NbVO5 (space group P21/m), (010) surface, 9.2 Å film by DFT-HSE06 → E_vac − E_CBM 4.56 eV